Simulation summary

BaSn3 (P6_3/mmc, hexagonal) by r²SCAN → density of states within about 0.4 eV of the Fermi energy 0.410 states/eV per atom
Mo3ReS8 (Pmm2) by vdW-DF-cx → density of states within about 0.4 eV of the Fermi energy 0.238 states/eV per atom
Ag3Cu3In2 (Pmm2, orthorhombic), Mg at the In position (Mg_In) (next to 4 Ag, 2 Cu and 6 In), 12.5% Mg by PBEsol → density of states within about 0.4 eV of the Fermi energy 0.294 states/eV per atom
LaCu2 (P6/mmm, hexagonal), Y at the La position (Y_La), 1 in 12 by PBE → density of states within about 0.4 eV of the Fermi energy 0.650 states/eV per atom